DFT results

1. amorphous oxide with a metal composition of In:Ga:Zn = 3:1:1, O atom (bonded to 2 In, 1 Ga and 1 Zn; 3.42 Å from the defect) at an O vacancy holding one H (charge +1; as H on metal; the missing O was bonded to 2 In and 2 Zn; nearest metals Zn at 1.8 Å, In at 2.2 Å, Zn at 2.6 Å, In at 3.1 Å and Ga at 3.1 Å): LAK on r2SCAN geometries (remark: such values missed their lab check; a learned potential made the glass) quadrupole coupling C_Q of ¹⁷O -2.33 MHz
2. amorphous oxide with a metal composition of In:Ga:Zn = 4:2:3, In atom (bonded to 6 O; 2.78 Å from the defect) at interstitial H (charge -1; as a hydroxyl; nearest metals In at 2.6 Å, In at 2.7 Å, In at 2.8 Å, In at 2.8 Å and Zn at 3.1 Å): LAK on r2SCAN geometries (remark: such values missed their lab check, which had only other elements; a learned potential made the glass; it may ionize in a larger cell; metals trap two of the electrons, and in HSE06 such forms are almost never as stable as charge +1; includes a lasting rearrangement of the glass) quadrupole coupling C_Q of ¹¹⁵In 143 MHz
3. monoclinic (P21/c) HfO₂ with Gd on 6.25% and Ce on 3.12% of cation sites and compensating vacancies on 1.56% of O sites, fully relaxed, single Hf₂₉Gd₂CeO₆₃ SQS: HSE06 on r2SCAN+rVV10 geometries (remark: not checked against measurements; 4f levels left out) highest filled level relative to the polar Pca21 phase's (aligned at the anions) 0.04 eV, lowest empty level relative to the polar Pca21 phase's (aligned at the anions) 0.07 eV
4. gas-phase dissociative electron attachment e⁻ + TaCl4(NEtMe) → TaCl4⁻ + NEtMe: B2GP-PLYP-D3(BJ)//ωB97X-D3(BJ) (remark: not checked against measurements; a ground state's spin is unsure) thermochemical threshold energy at 0 K 1.76 eV
5. amorphous oxide with a metal composition of In:Ga:Zn = 1:3:2, In atom (neighbours O at 2.10, 2.10, 2.10, 2.15 and 2.27 Å; nearest metal Ga at 2.98 Å; 4.73 Å from the defect) at an O vacancy (charge +1; the missing O was bonded to 1 In and 2 Ga; nearest metals In at 2.1 Å, Ga at 2.1 Å, Ga at 2.8 Å, Ga at 3.2 Å and Ga at 3.3 Å): r²SCAN (remark: a learned potential made the glass; it may ionize in a larger cell; this form is never the stable one in HSE06) net s spin on the atom (in its PAW sphere) 0.009 electrons, net p spin on the atom (in its PAW sphere) 0.003 electrons, net d spin on the atom (in its PAW sphere) 0.001 electrons
6. otherwise H-passivated Si(001)-2×1 surface, reaction AsH2* + H* → AsH* + H2(g) (elimination from an adsorbed fragment; the group's H leaves with the other site's H) at the two atoms of one dimer (Ge-AsH2 and Ge-H), slab model with a 2.36 nm² lateral cell: transition-state theory on rev-vdW-DF2//r2SCAN+rVV10 (remark: not checked against measurements; a spin crossing wasn't calculated; its electronic state is in doubt) log10 of the rate constant of crossing the barrier in s⁻¹ (400 °C) 2.6, log10 of the rate constant of crossing the barrier in s⁻¹ (600 °C) 5.3, log10 of the rate constant of crossing the barrier in s⁻¹ (800 °C) 7.0, log10 of the rate constant of crossing the barrier in s⁻¹ (1000 °C) 8.1
7. defective anatase TiO₂ (12 f.u. cell, 4 Ti → Ta, 1 Ti vacancy), lowest-energy config. found, stress σ = 0: LDA (remark: the same calculation in r2SCAN+rVV10 missed its lab check; the rutile cell can't hold a distortion that may lower it; these methods wrongly put other TiO2 phases below rutile) energy relative to the rutile phase -21.4 meV per formula unit
8. gas-phase dissociation RuCp(SiH3)(CO)2⁺ → Ru(SiH3)(CO)2⁺ (rearranged) + Cp: ωB97M-V//ωB97X-D3(BJ) (remark: not checked against measurements) dissociation energy at 0 K 3.79 eV
9. AbA/CaC/AbA/BaB-stacked 4-layer WS₂, atomic planes listed from the bottom, A/B/C for anions and a/b/c for cations: optB86b-vdW (remark: not checked against measurements) calculated band gap 1.15 eV
10. second intermediate in the aqueous cleavage of the Ge-O bond of Ge(OH)3-OSi(OH)3 (a cluster model of SiGe's oxide) by H2O2 (keeping its O-O bond), 3 further explicit waters, etchant at 1 mol/L, associative path; at this point: adduct: ωB97M-V/SMD//B3LYP-D4 Ge-O Wiberg bond order (bond to the leaving group) 0.37, intrinsic atomic orbital charge on the central Ge 1.74 e, intrinsic atomic orbital charge on the leaving O -0.85 e
11. low-cristobalite SiO₂(101) with 4.9 single silanol groups per square nanometre, reaction O-AlMe2* + O → O-AlMe(CH2)* + OH (hydrogen abstraction by a radical; following O-H* + AlMe3 → O-AlMe2* + CH4; the grafted Al is bonded to one O and one OH of the surface), slab model with a 1.63 nm² lateral cell: r2SCAN+rVV10 O-H distance at the transition state (a bond that the reaction forms) 1.65 Å, C-H distance at the transition state (a bond that the reaction breaks) 1.13 Å, lower bound on the transition state's imaginary frequency 62 cm-1
12. clean W(110), reaction C5H13O2Si* → C3H7* + C2H6O2Si* at a full inhibitor layer of trimethoxy(propyl)silane (bound by Si(nPr)(OMe)3 → SiC5H13O2* + CH2O* + ½ H2; 2.0 per nm²), 1.48 nm² of surface per supercell: rev-vdW-DF2//r2SCAN+rVV10 (remark: r2SCAN+rVV10 missed its lab check on layers' densities and losses; an unconfirmed saddle) activation barrier 1.29 eV
13. dissociative electron attachment to gas-phase CoF₄ yielding F⁻ and CoF₃: ωB97M-V//ωB97X-D3(BJ) (remark: not checked against measurements) thermochemical threshold energy at 0 K -1.83 eV
14. MoO(HCl)NCl₂* → MoONCl₂* + HCl* on the Mo/N-terminated β-Mo₂N(001) surface: optB88-vdW//rev-vdW-DF2 (remark: this method puts whole depositions too far uphill) reaction energy (each species adsorbed separately) -0.27 eV
15. CH₃C(CH)OH(a) → CH₃C(CH)O(a) + H(a) on the Ru(10-15) facet: RPBE//rev-vdW-DF2 activation barrier from the adsorbed reactant 0.61 eV
16. aqueous cleavage of the Ge-H bond of GeH(GeH3)2-H (a cluster model of germanium) by OH⁻ with N(CH3)4⁺, explicit solvation by 3 extra waters, 1 molar etchant in preassociated form, direct channel, not via an adduct: r2SCAN-D4/SMD//B3LYP-D4 (remark: this method missed its lab check; rough, as its top isn't a saddle; ωB97M-V's barriers for Ge and SiGe are far above those from measured etch rates) Gibbs energy barrier at 25 °C (largest rise from the reactants or any minimum reached first) 116.7 kJ/mol, log10 of the Eyring rate per bond in s⁻¹ (25 °C, 1 mol/L of preassociated etchant) -7.6
17. the reaction Al(CH3CH(CH2)CH3)Br2* → AlBr2* + CH3CH(CH2)CH3* on Al-terminated γ-TiAl(110): optB88-vdW//rev-vdW-DF2 (remark: this method puts whole depositions too far uphill) reaction energy (each species adsorbed separately) 0.29 eV
18. titanium (space group P6₃/mmc), solute Ag atoms: RPBE on r2SCAN geometries (remark: the same calculation in r2SCAN missed its lab check) equilibrium activation energy of diffusion as an interstitial, from its most stable site 3.14 eV
19. the aqueous equilibrium [GeF3(OH)(H2O)2] ⇌ [GeF3(OH)2]⁻ + H2O + H⁺: ωB97M-V/SMD//B3LYP-D4 with no outer waters and a literature proton hydration energy (remark: this method missed its lab check; the method's mean absolute error on like measurements is 4.1 log units) pKa at 25 °C -5.4, standard Gibbs energy of reaction at 25 °C -31.0 kJ/mol
20. amorphous Ta30Ti45N25, melt-quenched, atoms at rest: PBEsol + Kubo-Greenwood (remark: the same calculation in r2SCAN missed its lab check on glasses; one sample is partly crystalline; a learned potential made the glass) residual resistivity 185 μΩ cm
21. a free-standing (100) film of 6 cation layers cut from polar orthorhombic (Pca21) Hf0.5Zr0.5O2, polar axis c, Hf and Zr in alternate planes, bare: r2SCAN+rVV10 (remark: this method missed its lab check) change from the bulk in the spacing between cation layers 1 and 2 (counted from the polarization's positive face) 1.1 %, change from the bulk in the spacing between cation layers 2 and 3 (counted from the polarization's positive face) 0.8 %, change from the bulk in the spacing between cation layers 3 and 4 (counted from the polarization's positive face) 0.5 %, change from the bulk in the spacing between cation layers 4 and 5 (counted from the polarization's positive face) 0.8 %, change from the bulk in the spacing between cation layers 5 and 6 (counted from the polarization's positive face) 1.5 %
22. bare cubic TaN(100), distorted, reaction HfI4 → HfI3* + I*, 1.54 nm² cell, gas at 10 Pa: transition-state theory on r2SCAN+rVV10 (remark: this method missed its lab check on sticking probabilities; a structure isn't fully relaxed; its electronic state is in doubt; the ideal slab's distortion is peculiar to this cell; the product can fall back, so it assumes a further step that takes 1 s; the product is barely a minimum) log10 of the net rate per site in s⁻¹, ignoring competing reactions (150 °C) -7.1, log10 of the net rate per site in s⁻¹, ignoring competing reactions (250 °C) -5.6, log10 of the net rate per site in s⁻¹, ignoring competing reactions (350 °C) -4.6, log10 of the net rate per site in s⁻¹, ignoring competing reactions (450 °C) -3.9
23. NH₂ adsorbate layer on the mixed Si–Ti termination of C54 TiSi₂(131) (axis convention a < b < c), slab area 1.11 × 10⁻¹⁴ cm² per cell: rev-vdW-DF2 (remark: not checked against measurements; the surface itself rearranges; at best metastable in rev-vdW-DF2) mean formation energy per adsorbate (14.5 per nm², against NH3(g) and H2(g)) -0.24 eV
24. gas-phase reaction Al(C2H5)Br2 → AlHBr2 + C2H4: RPBE//PBE0-D3(BJ) (remark: the same calculation in ωB97M-V missed its lab check) reaction enthalpy at 298 K 107.8 kJ/mol